cubic PdAl2 (No. 225), Ag_Pd, 1 out of 8 by TM (remark: doubtful: it includes the strain energy of another functional's geometry) → substitution energy E_sub 1.66 eV